crystal & theory & remark & result \\
\hline
Ni(111) on SnO2(101) (rutile structure) & r2SCAN+rVV10 with HSE06 band edges & - & electron barrier 0.10 eV \\
P63/mmc Ti3Al(10-10) on F-43m BAs(110) & r2SCAN+rVV10 with HSE06 band edges & this method failed a lab check: a barrier's change between two metals on one substrate & electron barrier 0.88 eV; hole barrier 0.88 eV \\
cubic ZrC (100) on top of cubic LaP (100) & r2SCAN+rVV10 with HSE06 band edges & this method failed a lab check: a barrier's change between two metals on one substrate & electron barrier -0.22 eV; hole barrier 0.30 eV \\
Cmcm FeAl6(100) on Fm-3m Mg2Ge(110) & r2SCAN+rVV10 with HSE06 band edges & this method failed a lab check: a barrier's change between two metals on one substrate & electron barrier 0.16 eV; hole barrier 0.27 eV \\
rhombohedral PtCoO₂ (0001) on top of orthorhombic Cu₂HgSiS₄ (010) & r2SCAN+rVV10 with HSE06 band edges & this method failed a lab check: a barrier's change between two metals on one substrate & electron barrier 0.83 eV; hole barrier 0.81 eV \\
rock salt-type SrO (001)–RuAl (110) interface & r2SCAN+rVV10 with HSE06 band edges & - & electron barrier 1.77 eV \\
TiSi deposited on CdSe (101̄0) & r2SCAN with HSE06 band edges & this method failed a lab check: a barrier's change between two contacts on one III–V crystal; this method failed a lab check: a barrier's change between two nitrides or other such compounds on Si or Ge & electron barrier -0.13 eV; hole barrier 1.55 eV \\
ScPd₂Ga deposited on Ga₂AsP (001) & r2SCAN with HSE06 band edges & this method failed its lab check & electron barrier 0.54 eV; hole barrier 1.27 eV \\
cubic Fe (110) on top of trigonal AlPO₄ (101̄0) & r2SCAN+rVV10 with HSE06 band edges & this method failed a lab check: a barrier's change between two metals on one substrate & electron barrier 1.70 eV; hole barrier 6.14 eV \\
IrSi deposited on InAlP₂ (001) & r2SCAN with HSE06 band edges & this method failed a lab check: a barrier's change between two contacts on one III–V crystal; this method failed a lab check: a barrier's change between two nitrides or other such compounds on Si or Ge & electron barrier 1.19 eV; hole barrier 1.04 eV \\
hexagonal Lu (101̄0) on top of cubic ZrOS (100) & r2SCAN+rVV10 with HSE06 band edges & this method failed a lab check: a barrier's change between two metals on one substrate & electron barrier 0.46 eV; hole barrier 3.02 eV \\
tetragonal Ti₃Ge (101) on top of hexagonal BaTiSi₃O₉ (112̄0) & r2SCAN+rVV10 with HSE06 band edges & this method failed a lab check: a barrier's change between two metals on one substrate & electron barrier 0.59 eV; hole barrier 4.48 eV \\
LaIr₂ deposited on GaN (0001̄) & r2SCAN with HSE06 band edges & this method failed its lab check & electron barrier 1.69 eV; hole barrier 1.46 eV \\
cubic Fe₃Si (110) on top of cubic Co₃O₄ (110) & r2SCAN+rVV10 with HSE06 band edges & this method failed a lab check: a barrier's change between two metals on one substrate & electron barrier 1.36 eV; hole barrier 1.84 eV \\
ZrRuSi deposited on ZnO (0001) & r2SCAN with HSE06 band edges & this method failed its lab check & electron barrier -1.01 eV; hole barrier 3.51 eV \\
Ti-terminated tetragonal perovskite-type PbTiO₃ (100)–Ag (001) interface & r2SCAN+rVV10 with HSE06 band edges & - & electron barrier 0.74 eV \\